Simulation summary

K₂SnSi₆O₁₅ (P-1, No. 2) was studied in r2SCAN meta-GGA, where its distance to the convex hull equals 0.0 meV/atom, its cohesive energy per atom equals 5.97 eV per atom, its ρ equals 3.08 g/cc and its DFT+SOC formation energy equals -2.815 eV per atom.
Within r2SCAN meta-GGA, CsAgPtF6 (P312) is found to have a mean Bader basin volume V_Bader of Cs of 37.9 Å^3, a mean Bader basin volume V_Bader of Ag of 21.9 Å^3, a mean Bader basin volume V_Bader of Pt of 12.4 Å^3 and a mean Bader basin volume V_Bader of F of 16.1 Å^3.
Ta2V4Au3C3 (C2/c) was studied in r2SCAN meta-GGA, where its average Bader charge of Ta equals 1.68 e, its average Bader charge of V equals 1.33 e, its average Bader charge of Au equals -0.97 e and its average Bader charge of C equals -1.92 e.
Within r2SCAN meta-GGA, the Y-Fe-Co-Ni compound Y₃Fe₆CoNi₂ (R-3m, No. 166) is found to have a logarithmic volume derivative of the magnetic moment of 0.83 and a B of 110 GPa.
Within r2SCAN+U shifted to the HSE06 gap, Cd₂MnSbO₆ (C2/m, No. 12) is found to have a refractive index n at 60° from [100] (λ = 589 nm) of 2.08, a n (E ∥ b, λ = 589 nm) of 2.21 and a n (λ = 589 nm, E at 28° to c) of 2.28.
the cesium silver iridium chloride CsAg₂IrCl₈ (P-1, No. 2) was studied in r2SCAN+rVV10, where its mean Bader basin volume V_Bader of Cs equals 37.3 Å^3, its mean Bader basin volume V_Bader of Ag equals 18.9 Å^3, its mean Bader basin volume V_Bader of Ir equals 14.0 Å^3 and its mean Bader basin volume V_Bader of Cl equals 28.1 Å^3.
potassium iron disulfide (C2/c, No. 15) was studied in r2SCAN meta-GGA, where its average Bader charge of K equals 0.85 e, its average Bader charge of Fe equals 1.09 e and its average Bader charge of S equals -0.97 e.
MnFeZn2 (Cmmm) was studied in r2SCAN meta-GGA, where its Mn–Fe nearest-neighbor distance equals 2.62 angstrom and its shortest Zn–Zn bond length equals 2.62 angstrom.
the Hf-V-Ni compound Hf₂V₃Ni (R-3m, No. 166) was studied in r2SCAN meta-GGA, where its real part of the dielectric function at 633 nm equals -8.4 and its optical dielectric constant (imaginary part, 633 nm) equals 27.
Within r2SCAN meta-GGA, yavapaiite-type BaGe(PO₄)₂ is found to have a b-axis hole effective mass of 1.3 mₑ, a hole effective mass at 32° from the c axis of 2.2 mₑ and a hole effective mass mh* at 32° from the (100) normal of 19 mₑ.
the Sc-Pd-Sn compound ScPd₃Sn (Cmcm, No. 63) was studied in r2SCAN meta-GGA, where its ρλ along the worst axis equals 26.9 ×10⁻¹⁶ Ω m².
the Mg-Au-In compound Mg₅Au₆In (Immm, No. 71) was studied in r2SCAN meta-GGA, where its gold 5d occupation number per atom equals 9.8, its EF-referenced center of mass of the occupied Au 5d partial DOS equals -5.10 eV, its indium 5s occupation number per atom equals 1.5, its EF-referenced center of mass of the occupied In 5s partial DOS equals -6.13 eV, its indium 5p occupation number per atom equals 3.0 and its EF-referenced center of mass of the occupied In 5p partial DOS equals -3.74 eV.